First-principles data

Crystal  Space group  Case  Theory  Calculated energy gap [eV]
monoclinic AlB5N6  Cm  (001) in-plane biaxial strain of +0.8%  LDA  4.50
L12 Ni3Ge  -  -  PBE+D2  0.00
Cd2HgZnSe4  Cm  +2% biaxial strain in the (001) plane, other dimensions held  r²SCAN+D3(BJ)  0.45
trigonal Ga3B3N5P  P3m1  -  LDA  0.33